Q: What does r²SCAN + spin-orbit coupling give for electrons in SmB3O6 in C2/c?
A: The Seebeck coefficient at 900 K (doping 1e+18 per cm³) is -798 μV/K, the Seebeck coefficient at 900 K (doping 1e+19 per cm³) is -599 μV/K, the Seebeck coefficient at 900 K (doping 1e+20 per cm³) is -401 μV/K and the Seebeck coefficient at 900 K (doping 1e+21 per cm³) is -202 μV/K.

Q: What does r²SCAN + spin-orbit coupling give for electrons in CaCu2Si2 in I4/mmm (remark: The undoped crystal's own electrons and holes change the coefficient by 10 μV/K or more up to 10²¹ per cm³ at 300 K, up to 10²¹ at 600 K and up to 10²¹ at 900 K, and the second set's often at heavier doping and lower temperature too. Those values, of which some even have their sign reversed, hang on the overlap, and on giving electrons and holes the same relaxation time. r2SCAN can close a real gap)?
A: The Seebeck coefficient at 900 K (doping 1e+18 per cm³) is 4 μV/K, the Seebeck coefficient at 900 K (doping 1e+19 per cm³) is 4 μV/K, the Seebeck coefficient at 900 K (doping 1e+20 per cm³) is 4 μV/K and the Seebeck coefficient at 900 K (doping 1e+21 per cm³) is 5 μV/K.